formula & symmetry & case & functional & formation energy [eV per atom] \\
\hline
Sc2GaN3 & Immm & - & PET-OMAD-S (machine-learned potential) & -1.41 \\
MgHgBr$_4$ & - & sheet & SevenNet-l3i5 (machine-learned potential) & -1.05 \\